[HSE] alpha-GeSe, substitutional scandium impurity at the germanium site (remark: a charge may not be stable; this method missed its lab check): lowest stable charge state = -1 e
[ωB97X-D3(BJ)] product complex of the gas-phase ligand exchange MoO2F2 + Al(N(CH3)2)3 → MoO2(N(CH3)2)F + Al(N(CH3)2)2F, spin-zero state: entropy difference ΔS vs. free reactants (298 K, 1 bar) = -178.3 J/(mol K), additional inter-reactant Mo–N bond distance = 2.10 Å, Mayer bond order for the additional inter-reactant Mo-N bond = 0.64, additional inter-reactant F–Al bond distance = 1.72 Å, Mayer bond order for the additional inter-reactant F-Al bond = 0.81, Hirshfeld fragment charge (first reactant) = -0.35 e
[LAK on r2SCAN geometries] a-InGaZnO (In:Ga:Zn = 1:3:2), H atom (neighbours Zn at 1.64 Å (which has 3 O), Zn at 1.71 Å (2 O); nearest O at 2.62 and 2.63 Å) at an O vacancy with one H 2.1 Å away (charge -1; as H on metal; the missing O was bonded to 1 In, 1 Ga and 1 Zn; the metals nearest to the vacant site are Zn at 1.5 Å, Ga at 1.6 Å, In at 2.4 Å, Ga at 3.1 Å and Zn at 3.3 Å) (remark: such values missed their lab check, which had only other elements; a learned potential made the glass; the structure isn't a minimum in HSE06; metals trap two of the electrons, and in HSE06 such forms are almost never as stable as charge +1): nuclear quadrupole coupling constant C_Q of ²H = 0.090 MHz, asymmetry parameter η of the electric field gradient tensor = 0.07
[r2SCAN+rVV10] hydrogen-passivated Ge(100)-2×1 surface with one hydrogen atom on each dimer atom, etch step (*Ge)2Ge(OH)2 + HF(g) → (*Ge)GeF(OH)2 + *GeH (HF breaking the Ge-Ge back bond; once the site has reacted with 1 H2O), cell area 1.28 nm²: Ge-F distance at the transition state (a bond that the reaction forms) = 2.06 Å, Ge-H distance at the transition state (a bond that the reaction forms) = 1.77 Å, scissile F–H bond length in the transition structure = 1.23 Å, TS bond distance of the Ge–Ge bond cleaved in the reaction = 3.07 Å, lower bound on the imaginary frequency of the transition state = 876 cm⁻¹